{"compound": "Rh3Co2Ni", "space_group": "R32, rhombohedral", "method": "rSCAN", "remark": "doubtful: it includes the strain energy of another functional's geometry", "ΔEf [eV per atom]": 0.0}
{"compound": "CdSnO3", "space_group": "C2/m, monoclinic", "system": "(100)-oriented surface, d_slab = 5.8 Å", "method": "MACE-MPA-0+D3(BJ) (machine-learned potential)", "surface formation energy [J/m^2]": 0.8}
{"compound": "cubic ScN", "system": "point defect S_N, 1 out of 16", "method": "DFT-PBE", "near-Fermi-level density of states (DOS, window half-width ≈ 0.4 eV) [states/eV per atom]": 0.072}
{"compound": "NaCu4S4", "space_group": "P-3m1, trigonal", "method": "DFT-PBEsol", "ΔEf [eV per atom]": -0.4}
{"compound": "C15 TaV2", "system": "point defect Sn_Ta, 1 out of 8", "method": "BLYP", "near-Fermi-level density of states (DOS, window half-width ≈ 0.4 eV) [states/eV per atom]": 1.148}
{"compound": "Au3In", "space_group": "Pmmn", "system": "(100) surface, 9.4 Å film", "method": "PET-OMAD-S (machine-learned potential)", "surface formation energy [J/m^2]": 0.8}
{"compound": "HfZr2AlC4", "space_group": "Pmmm, orthorhombic", "system": "neutral point defect Zr_Hf, 32-atom simulation cell, with respect to the elemental phases", "method": "rSCAN", "remark": "doubtful: it includes the strain energy of another functional's geometry", "formation enthalpy [eV]": 0.3}
{"compound": "TaWSe4", "space_group": "C2/m, monoclinic", "system": "two-dimensional (2D) nanosheet, 1 ML", "method": "DFT (LDA)", "WF [eV]": 5.7}